crystal & space group & system & method & remark & result \\
\hline
CoSi2 & Fm-3m & fluorite-type structure, under a constant hydrostatic tension of 2 GPa, in tension along [100], other stresses relaxed, stress and strain counted from the hydrostatic state & r2SCAN & run without spin, though a magnetic state lies lower at the highest stress; past the first instability in r2SCAN & deformation enthalpy at 45% elongation 657.5 meV per atom; deformation enthalpy at 47.5% elongation 720.9 meV per atom; deformation enthalpy at 50% elongation 785.1 meV per atom; deformation enthalpy at 52.5% elongation 849.9 meV per atom; deformation enthalpy at 55% elongation 914.8 meV per atom; deformation enthalpy at 57.5% elongation 979.8 meV per atom \\
cubic elemental tantalum & Im3̄m & under a constant hydrostatic pressure of 8 GPa, in tension along [100], other stresses relaxed, stress and strain counted from the hydrostatic state & r2SCAN & - & deformation enthalpy at 1% elongation 0.8 meV per atom; deformation enthalpy at 2.5% elongation 5.3 meV per atom; deformation enthalpy at 5% elongation 20.8 meV per atom; deformation enthalpy at 7.5% elongation 44.3 meV per atom; deformation enthalpy at 10% elongation 73.9 meV per atom; deformation enthalpy at 12.5% elongation 108.2 meV per atom \\
Rh & Fm-3m & under a constant hydrostatic tension of 2 GPa, in tension along [100], other stresses relaxed, stress and strain counted from the hydrostatic state & r2SCAN & run without spin, though a magnetic state lies lower at the highest stress & deformation enthalpy at 1% elongation 1.4 meV per atom; deformation enthalpy at 2.5% elongation 8.4 meV per atom; deformation enthalpy at 5% elongation 32.4 meV per atom; deformation enthalpy at 7.5% elongation 69.8 meV per atom; deformation enthalpy at 10% elongation 118.3 meV per atom \\